First-principles data

| compound | space group | system | functional | remark | smallest-magnitude principal value of the ¹¹B hyperfine tensor [MHz] | intermediate-magnitude principal value of A(¹¹B) [MHz] | largest-magnitude principal value of the ¹¹B hyperfine tensor [MHz] | core-polarization correction to the ¹¹B Fermi-contact hyperfine coupling [MHz] |
|---|---|---|---|---|---|---|---|---|
| β-Si3N4 | - | complex of a boron-on-silicon substitution and a titanium-on-silicon substitution, charge 0, spin 1/2, about Cs symmetry, nucleus: B with 4 N at 1.57 to 1.63 Å, part of the defect, 1.63 Å from the atom with the most spin | HSE06 | in a test radical the isotropic part was over 25% off the all-electron value | -12.6 | -17.9 | -19.2 | 1.80 |
| 4H-SiC | P63mc | B on C's site next to interstitial F, 4H polytype, charge -1, spin 1/2, on the quasi-cubic site of C, about Cs symmetry, nucleus: B with 4 Si at 1.91 to 2.03 Å and 1 F at 2.14 Å, part of the defect and with the most spin | HSE06 | this charge is never the stable one; in a test radical the isotropic part was over 25% off the all-electron value | -1.10 | -2.77 | 88.4 | -39.8 |
| BN | F-43m | Mn on B's site, charge -1, spin 5/2, about Td symmetry, nucleus: B with 4 N at 1.56 to 1.57 Å, 4.42 Å from the atom with the most spin, mean of 12 alike | HSE06 | in a test radical the isotropic part was over 25% off the all-electron value | -0.21 | -0.28 | 0.56 | -0.01 |
| C | Fd-3m | B on C's site next to Sn on C's site, charge 0, spin 1/2, about C3v symmetry, nucleus: B with 3 C at 1.54 Å and 1 Sn at 1.94 Å, part of the defect and with the most spin | HSE06 | in a test radical the isotropic part was over 25% off the all-electron value | 47.4 | 47.4 | 139 | -42.5 |